mBJ predicts that KLaTi$_2$O$_6$ (Pmm2, #25) (same cell size and shape as KLaHf$_2$O$_6$) has a calculated minimum direct band gap of 3.280 eV. HSE06@PBE predicts that rock-salt NaCl (Fm-3m) has a calculated minimum direct band gap of 6.473 eV. Experiment gives it a band gap of 8.97 eV. optB86b-vdW gives ScAlN2 (C2/m) (-3% uniaxial strain along [001]) a calculated minimum direct band gap of 1.548 eV. HSE06@PBE predicts that half-Heusler LiCdP (F-43m, #216) has a calculated minimum direct band gap of 1.422 eV. In the lab, it shows a band gap of 1.3 eV (half-Heusler). HSE03 predicts that a sheet of PbO (in-plane uniaxial ε = +2.4%, ⊥ shortest lattice translation, other dimensions kept constant) has a calculated minimum direct band gap of 3.550 eV. HSE06 predicts that AgPO$_3$ (Fd-3m, #227) has a calculated minimum direct band gap of 2.699 eV. HSE06@PBE gives ZrS$_2$ (P2$_1$/c, #14) (uniaxial [001] strain of +0.75%) a calculated minimum direct band gap of 1.908 eV. GW (G0W0@PBEsol) predicts that zinc-blende AlP (F-43m, #216) has a calculated minimum direct band gap of 4.140 eV. Experimentally, it has a smallest direct gap of 3.6 eV (298 K, at zone centre). HSE06@PBE predicts that In2Al2SbAs3 (Pm) has a calculated minimum direct band gap of 1.148 eV. PW91 predicts that a sheet of ZrTi$_2$SnS$_8$ (under an in-plane biaxial strain of +4%) has a calculated minimum direct band gap of 0.749 eV. PBEsol gives Pb$_3$S$_2$Se (P-3m1, #164) (+1.5% [11-20] uniaxial strain, lateral dimensions fixed) a calculated minimum direct band gap of 0.218 eV. HSE06@PBE predicts that MgPb$_2$TeO$_6$ (Fm-3m, #225) (under biaxial strain of -0.5% in the (001) plane) has a calculated minimum direct band gap of 3.958 eV.